DFT results

Within r²SCAN, T′-CuNd2O4 (No. 139) ((001) plane strained biaxially by -3%) (remark: doubtful: it includes the strain energy of another functional's geometry) is found to have a total energy per atom referenced to zero strain of 18.83 meV atom⁻¹.

orthorhombic Sn2SeTe (No. 38) ((001) plane strained biaxially by -1.5%) was studied in LDA, where its total energy per atom referenced to zero strain equals 5.401 meV atom⁻¹ and its direction-averaged in-plane stress σip (positive for tension) equals -2.157 GPa.